Calculated properties

MgAu2Al [P63/mmc] (-2% uniaxial strain along [0001]) was studied in DFT (PBE) (remark: doubtful: the k-mesh, or the interpolation on it, may be too coarse), where its density of states within about 0.2 eV of the Fermi level equals 0.220 states/eV per atom. Within DFT (PBE), WGeSi [I4mm] (+1.12% shear deformation between [100] and [001]) is found to have a density of states within about 0.2 eV of the Fermi level of 0.179 states/eV per atom, a mean Fermi velocity of 4.716 10⁵ m/s, an energy relative to the unstrained cell of 0.975 meV/atom and a shear stress of 1.892 GPa.